Computed values

Formula & Symmetry & System & Functional & Remark & Result \\
\hline
amorphous Si₃N₄ with 4.3 NH₂/nm² and 4.3 NH/nm² & - & gain peak (mostly the antisymmetric deformation of CH3 bonded to Si) in the infrared difference spectrum (after less before, reacting groups only, field normal to the surface, 20 cm-1 line width) of the step N-H* + SiMe3(NMe2) → N-SiMe3* + HNMe2, 1.2 nm² cell & r2SCAN+rVV10 & such values missed their lab check in r2SCAN+rVV10; one small patch, and a learned potential made the glass; the product may have lower forms & harmonic wavenumber 1454 cm-1 \\
alpha-Al2O3 & R-3c & C on O's site next to Si on Al's site, charge +1, C1 symmetry, local vibrational mode: the only one, shared by the defect's C and Si & r²SCAN & its lab check passed, but had no case like this & harmonic wavenumber 946 cm-1; harmonic wavenumber (³⁰Si in place of ²⁸Si at the defect's Si) 939 cm-1; harmonic wavenumber (¹³C in place of ¹²C at the defect's C) 921 cm-1 \\
short-circuited IrO₂(100)/Hf₀.₅Zr₀.₅O₂(001)/IrO₂(100) capacitor with a polar Pca2_1 film and O-terminated electrodes & - & 8 cation planes thick, ordered alloy, rutile IrO2 strained to fit the film, abrupt single-domain model, polarization counted from cubic fluorite, with 1/2 O removed for each outermost cation at its top interface, polarized toward the top interface, planes counted from the interface that the polarization points away from & r2SCAN+rVV10 & not checked against measurements; an electrode reconstructed; the film became distorted at an interface & density of states at the Fermi level in cation plane 1 0.051 per eV per cation; density of states at the Fermi level in cation plane 2 0.0031 per eV per cation; density of states at the Fermi level in cation plane 3 0.00038 per eV per cation; density of states at the Fermi level in cation plane 4 2.5e-05 per eV per cation; density of states at the Fermi level in cation plane 5 1.7e-05 per eV per cation; density of states at the Fermi level in cation plane 6 0.00016 per eV per cation \\
Si₄O₅N₂ on (001) silicon & - & Si atom (bonded to 1 N at 1.74 Å and 3 Si at 2.34 to 2.51 Å; bonded to the added N; 1.1 Å into the Si from the interface) at an O vacancy with added NH (charge 0; 0.2 Å into the amorphous Si4O5N2 from the interface) in a stack & HSE & one small model of the interface & intrinsic-atomic-orbital (IAO) charge of Si (ground state) 0.44 e \\
4H-SiC & P63mc & C on Si's site next to interstitial C, 4H polytype, charge -1, spin 1/2, on the quasi-cubic site of Si, about Cs symmetry, nucleus: C with 4 Si at 1.86 to 1.89 Å, 4.29 Å from the atom with the most spin, mean of 2 alike & HSE & - & isotropic ¹³C hyperfine coupling a 10.5 MHz; axial ¹³C hyperfine coupling b (A∥ = a + 2b) 1.05 MHz; net spin on the atom (in its Voronoi cell) 0.010 electrons; net s spin on the atom (in its PAW sphere) 0.002 electrons; net p spin on the atom (in its PAW sphere) 0.004 electrons \\
a-Si₂N₂O with coverages of 1.7 nm⁻² for NH₂, 3.4 nm⁻² for OH and 3.4 nm⁻² for NH & - & etch step (*NH)2(*O)Si(OH) + H2O(g) + H2O(g) → (*NH)(*O)Si(OH)2 + *NH2 + H2O(g) (H2O breaking the Si-N back bond, with a second H2O as the proton's relay), at the Si that starts bonded to O at 1.62, O at 1.66, N at 1.70 and N at 1.73 Å, whose 1.73 Å bond breaks, 1.18 nm² cell & transition-state theory on rev-vdW-DF2//r2SCAN+rVV10 & r2SCAN+rVV10 missed its lab check on barriers; its edge-sharing tetrahedra may be unusually reactive; one patch of a glass that a learned potential made; one site of one small amorphous model; the surface is metastable, as it has a lower form & log10 of the rate constant of crossing the barrier in s⁻¹ (from the adsorbed state, 25 °C) -9.7; log10 of the rate constant of crossing the barrier in s⁻¹ (from the adsorbed state, 250 °C) -1.0; log10 of the rate constant of crossing the barrier in s⁻¹ (from the adsorbed state, 600 °C) 3.6 \\
single Re adatom on one-layer MoTe₂ & - & - & HSE06+D3(BJ)//r2SCAN+rVV10 & the same calculation in r2SCAN+rVV10 missed its lab check on metal adatoms; the adatom is metastable, as it's lower once it enters or rearranges the surface & adsorption energy from the free atom (negative if bound) -1.497 eV \\
clean GaN(101̄0) & - & surface N atom (bonded to 3 Ga, and to Pt of the adsorbate; level with the adsorbate-free surface's top heavy atom) beside intact adsorbed Pt(MeCp)Me3, coverage 1.01 per nm² & r2SCAN on r2SCAN+rVV10 geometries & partly dissociated, with a bond stretched by over 18%; at best metastable, as a reacted form is lower & Bader charge of N (ground state) -1.52 e; Bader charge of N (with the core hole, counting its charge) -1.30 e \\